First-principles data

Calculations on a C atom (bonded to 3 H and In; C-In 2.18 Å; one of 2 alike) of intact adsorbed InMe3 on non-crystalline SiO2 carrying 4.1 OH per nm² of surface (adsorbed at a surface density of 0.69 × 10¹⁴ per cm²) with r2SCAN+rVV10 (remark: one small patch, and a learned potential made the glass; the surface is metastable, as it has a lower form) yield a d_C-H of 1.09 angstrom and a Δz above the uppermost heavy atom of the adsorbate-free surface of 1.3 angstrom.